When PbCu5O6 [Imma] is calculated with r2SCAN meta-GGA, the crystallographic density D_x is 7.38 g/cc, the energy above the convex hull of competing phases is 26 meV per atom and the cohesive energy (E_coh) is 4.09 eV atom⁻¹.